Computed values

Q: What does PBEsol + non-self-consistent spin-orbit coupling on rescaled r2SCAN geometries give for a free-standing 1.14 nm thick (001) film of tantalum monophosphide (space group I4$_{1}$md, No. 109) (8 atomic layers, unlike faces with the top one Ta-terminated, with 9 F atoms/nm² adsorbed in an ordered layer on the top face, 300 K, current along the less conductive in-plane <100> axis) (remark: not checked against measurements; for the clean film: functionals differ widely on its moments)?
A: The ratio to the clean film's ballistic conductance (along the same crystal direction) is 0.566.

Q: What does LAK on r2SCAN geometries give for an O atom (bonded to 2 In and 1 Ga at 1.83 to 2.16 Å) in a-In-Ga-O (cation ratio In:Ga = 2:1) (defect-free, quenched sample 6) (remark: such values missed their lab check; a learned potential made the glass)?
A: The quadrupole coupling C_Q of ¹⁷O is 5.32 MHz.

Q: What does PBEsol on rescaled r2SCAN geometries give for Br in an interstitial position in cobalt monosilicide (space group P2$_{1}$3, No. 198) (under 1 bar each of HBr and H2, if no compound forms) (remark: not checked against measurements; the small cell strains the interstitial, raising its energy)?
A: The log10 of the solubility in Br atoms per host atom (100 °C) is -151.1, the log10 of the solubility in Br atoms per host atom (400 °C) is -86.1 and the log10 of the solubility in Br atoms per host atom (800 °C) is -55.9.

Q: What does PBEsol give for the band of the C-H stretch of CH2 bonded to C and two Ru (the lower in wavenumber of 2 such; 2 modes per cell) at the reacting site after the step Et* → CH2=CH2* + H* (earlier: Et is adsorbed alone) on bare Ru(0001) (1.0 nm² cell) (remark: the product may have lower forms)?
A: The mean length of the stretching bonds is 1.172 Å.

Task: estimate the HSE06 result for a pair made of a substitutional F impurity at the O site and a substitutional Ga impurity at the Hf site in hafnium zirconate (space group Pc, No. 7) (polar orthorhombic phase, Hf and Zr in alternate (001) planes, charge -1, spin 1/2, on the O site with 2 Hf and 1 Zr at a mean 2.11 Å, about C1 symmetry, nucleus: O with 1 Ga at 1.98 Å, 2 Zr at 2.15 to 2.21 Å and 1 Hf at 2.21 Å, 1.98 Å from the atom with the most spin) (remark: this charge is never the stable one).
Answer: net p spin on the atom (in its PAW sphere) 0.036 electrons

Task: estimate the PBEsol on rescaled r2SCAN geometries result for cleavage on the (101) plane of gallia (space group C2/m, No. 12) (β-gallia-type structure, axes b < c < a, β = 104°, a corrugated cut whose sides interlock by 1.27 Å, with Ga outermost on both sides) (remark: not checked against measurements; this cut was chosen for its relaxed work, and a flat one may break fewer bonds).
Answer: rigid work of separation (both faces together, unrelaxed) 5.28 J/m² and peak traction (in rigid separation, estimated at r2SCAN's peak opening) 42.2 GPa

Q: What does r2SCAN+rVV10 give for the band of the scissor of CH2 bonded to C and Zn (one mode per cell) at the reacting site after the step ZnEt2 → ZnEt* + Et* on clean Ir(111) (1.0 nm² cell) (remark: noisy force constants; the product may have lower forms)?
A: The share of the named motion in the band is 80 %.

Q: What does r2SCAN+rVV10 give for the band of the scissor of NH2 bonded to Si (4 modes per cell) at the reacting site after the step Ru(dmbd)(CO)3 → Ru(dmbd)(CO)2* + CO (dmbd = 2,3-dimethylbutadiene) on β-Si$_{3}$N$_{4}$(0001) surface terminated with 6.0 NH$_{2}$ and 6.0 NH per nm² (1.5 nm² cell) (remark: such values missed their lab check in r2SCAN+rVV10; the product may have lower forms)?
A: The harmonic wavenumber of the band's lowest mode is 1524 cm-1 and the harmonic wavenumber of the band's highest mode is 1566 cm-1.

Q: What does PBEsol + non-self-consistent spin-orbit coupling on rescaled r2SCAN geometries give for a free-standing 0.94 nm thick (112) film of Al$_{3}$Hf (space group I4/mmm, No. 139) (D022 structure, 4 atomic layers, 300 K, current along [1-10]) (remark: not checked against measurements)?
A: The ballistic conductance per width is 4.20 G₀/nm, the ballistic conductance per cross-sectional area is 0.347 ×10¹⁵ S/m², the ratio to the bulk's ballistic conductance per area is 0.760 and the ratio to the bulk's conductivity (at the same constant relaxation time) is 0.370.

Q: What does CCSD(T)//ωB97X-D3(BJ) give for the gas-phase dissociative electron attachment e⁻ + PMe2(NEtMe) → PMe2 + NEtMe⁻ (remark: not checked against measurements)?
A: The thermochemical threshold energy at 0 K is 2.36 eV.

Task: estimate the HSE06 result for a pair made of a substitutional Cu impurity at the Zn site and a substitutional Na impurity at the Zn site in wurtzite zinc(II) oxide (charge 0, spin 1, about Cs symmetry, nucleus: Cu with 4 O at 1.84 to 1.93 Å, part of the defect and with the most spin).
Answer: net spin on the atom (in its Voronoi cell) 1.002 electrons, net s spin on the atom (in its PAW sphere) -0.009 electrons, net p spin on the atom (in its PAW sphere) 0.018 electrons and net d spin on the atom (in its PAW sphere) 0.971 electrons

Task: estimate the PBEsol ΔSCF on r2SCAN+rVV10 geometries result for an N atom (bonded to N, and to 2 Ta of the surface) of intact adsorbed N2 on bare, distorted (100) surface of cubic TaN (coverage 0.65 per nm²) (remark: not checked against measurements; the thin slab distorts; the surface is metastable, as it has a lower form; the slab is probably too thin, so it may be 0.4 eV off).
Answer: core-level N 1s binding-energy shift (relative to N bonded to N in gaseous N2, after adding the adsorbate-free surface's work function) -7.46 eV

Task: estimate the CCSD(T)//ωB97X-D3(BJ) result for the electron-attachment-induced cleavage of vapor-phase WFCl$_{4}$ into neutral WCl$_{4}$ and the atomic fluorine anion (remark: not checked against measurements).
Answer: thermochemical threshold energy at 0 K 0.95 eV

Q: What does binary-encounter-Bethe (BEB) theory on G0W0 levels//ωB97X-D3(BJ) give for gaseous Si(allyl)Cl3 (name: (allyl)trichlorosilane) (remark: not checked against measurements)?
A: The total electron-impact ionization cross section at 70 eV is 20.5 Å², the total electron-impact ionization cross section at 100 eV is 19.7 Å², the total electron-impact ionization cross section at 200 eV is 15.2 Å², the total electron-impact ionization cross section at 500 eV is 8.72 Å² and the total electron-impact ionization cross section at 1000 eV is 5.23 Å².

Task: estimate the RPBE//rev-vdW-DF2 result for Al(CH3)Cl2 adsorbed on Al-terminated Ni2Al3(10-11) (remark: the same calculation in rev-vdW-DF2 missed its lab check on binding energies).
Answer: harmonic free energy of adsorption at 10 Pa (200 °C) -0.30 eV, harmonic free energy of adsorption at 10 Pa (300 °C) -0.04 eV and harmonic free energy of adsorption at 10 Pa (400 °C) 0.21 eV

Task: estimate the ωB97M-V/SMD//B3LYP-D4 with 12 explicit outer waters result for the reaction of [Hf(OH)$_{4}$(H$_{2}$O)$_{2}$] with C$_{4}$H$_{7}$NO$_{4}$ in water to give [Hf(C$_{4}$H$_{5}$NO$_{4}$)(OH)$_{2}$(H$_{2}$O)$_{3}$] and H$_{2}$O (ligand, in any protonation state: iminodiacetate) (remark: not checked against measurements, and ωB97M-V/SMD's mean absolute error on binding constants is 2.5 log units).
Answer: log10 of the equilibrium constant at 25 °C 11.9 and standard Gibbs energy of reaction at 25 °C -68.1 kJ/mol

Task: estimate the PBEsol on HSE06 geometries result for a pair made of a substitutional Ta impurity at the Hf site and H in an interstitial position in m-hafnium dioxide (charge +1, spin 1/2, about C1 symmetry, nucleus: Hf with 7 O at 2.04 to 2.24 Å, 3.41 Å from the atom with the most spin) (remark: this charge is never the stable one).
Answer: net spin on the atom (in its Voronoi cell) 0.006 electrons

Q: What does HSE06 on r2SCAN geometries give for an O atom (bonded to 3 Ga; 3.26 Å from the defect) at an O vacancy (charge +2; the missing O was bonded to 1 In and 2 Ga; nearest metals In at 2.3 Å, Ga at 2.5 Å, Ga at 2.9 Å, Ga at 3.1 Å and Ga at 3.3 Å) in a-In-Ga-O (cation ratio In:Ga = 1:5) (remark: such values missed their lab check; a learned potential made the glass; includes a lasting rearrangement of the glass)?
A: The quadrupole coupling C_Q of ¹⁷O is 6.87 MHz.

Q: What does RPBE give for Mg at the fcc Rh Σ9 (114)[1$\bar{1}$0] symmetric tilt GB (one solute atom per 1.23 nm²) (remark: only its sign in r2SCAN was checked against measurements; the fracture surfaces are metastable)?
A: The Rice-Wang change in the work of separation per solute atom (negative if embrittling) (solute at its most stable site on either fracture surface) is -0.20 eV.

Task: estimate the ωB97M-V without VV10//ωB97X-D3(BJ) result for gaseous B(NH2)(NHtBu)2 (name: aminobis(tert-butylamino)borane) (remark: not checked against measurements).
Answer: mean static electronic polarizability 20.9 Å³

Q: What does r2SCAN give for a pair made of a substitutional Cl impurity at the C site and a native C interstitial in 4H-carborundum (on the hexagonal site of C, net spin 0 μB at charge +1 and 1 μB at charge 0, in a metastable form at charge +1) (remark: it has rearranged away from the named sites; such values missed their lab check)?
A: The relaxation energy (charge +1, from the geometry of charge 0) is 0.47 eV, the Huang Rhys factor (charge +1, from the geometry of charge 0) is 7.4, the effective phonon energy (charge +1, along the +1/0 configuration coordinate) is 57 meV, the relaxation energy (charge 0, from the geometry of charge +1) is 0.47 eV, the Huang Rhys factor (charge 0, from the geometry of charge +1) is 7.1 and the effective phonon energy (charge 0, along the +1/0 configuration coordinate) is 59 meV.

Q: What does r2SCAN ΔSCF on r2SCAN+rVV10 geometries give for an N atom (in NH4, which has no bond to the surface; bonded to 4 H; donating 3 H bonds to S) of reacted NH3 (turned into NH4 (with H from the slab, with no bond to the surface)) on zinc-blende ZnS(110), with one H2S for each top Zn, a third of them split into SH and H (coverage 0.82 per nm²) (remark: its lab check passed, but had no case like this; the surface is metastable, as it has a lower form; other products may be lower)?
A: The core-level N 1s binding energy (from the vacuum level of the adsorbate-free surface, calibrated to one measured line) is 407.10 eV.

Q: What does r2SCAN give for one carbon atom introduced into the amorphous W$_{4}$N structure (in one cell, at the most stable site, with nearby atoms W 2.05, W 2.06, W 2.15, W 2.17, W 2.31, W 2.36 Å away) (remark: a most stable site has a host atom moved to another place, and a lower one may have been missed; a learned potential made the glass)?
A: The vibrational frequency of C in the fixed host (lowest of three modes) is 384 cm⁻¹, the vibrational frequency of C in the fixed host (middle of three modes) is 613 cm⁻¹ and the vibrational frequency of C in the fixed host (highest of three modes) is 764 cm⁻¹.

Task: estimate the PBEsol result for hafnium metal (space group P6$_{3}$/mmc, No. 194) (in tension along [2-1-10], other stresses relaxed) (remark: not checked against measurements).
Answer: engineering tensile strain at the peak stress 6.0 %